{"compound": "monoclinic Pd2Au3In2", "space_group": "C2/m", "system": "(100) face, 8.6 Å film", "method": "PBEsol", "remark": "doubtful", "density of states within about 0.2 eV of the Fermi level [states/eV per atom]": 0.421}
{"compound": "Ag3Al7", "system": "slab cut parallel to the (110) plane, about 12 Å thick ({551} on the underlying cubic axes), with Sn for the outermost Al", "method": "optB88-vdW", "remark": "doubtful", "density of states within about 0.2 eV of the Fermi level [states/eV per atom]": 0.334}
{"compound": "AgF2", "system": "(010) film, about 11 Å thick, with Br for the outermost F", "method": "PBEsol", "remark": "doubtful", "density of states within about 0.2 eV of the Fermi level [states/eV per atom]": 0.584}
{"compound": "tetragonal LaCu2P2", "space_group": "P4/nmm", "method": "r2SCAN", "density of states within about 0.2 eV of the Fermi level [states/eV per atom]": 0.169}
{"compound": "cubic MnNi2Zn", "space_group": "Fm-3m", "system": "(110) face, 4.0 Å film", "method": "PBEsol", "density of states within about 0.2 eV of the Fermi level [states/eV per atom]": 0.474, "largest spin moment on one atom [μB]": 3.679}
{"compound": "Fe3Ge", "space_group": "Fm-3m", "system": "(110) surface, 6.0 Å film", "method": "HSE06", "density of states within about 0.2 eV of the Fermi level [states/eV per atom]": 0.316, "largest spin moment on one atom [μB]": 3.184}
{"compound": "hexagonal americium(III) chloride (AmCl3)", "space_group": "P6_3/m", "system": "(0001) face, 6.2 Å film", "method": "PBEsol", "remark": "doubtful", "density of states within about 0.2 eV of the Fermi level [states/eV per atom]": 2.168, "spin polarisation near the Fermi level [%]": 100}
{"compound": "Ru4RhAl5", "space_group": "P4/m", "method": "HSE06", "density of states within about 0.2 eV of the Fermi level [states/eV per atom]": 0.498}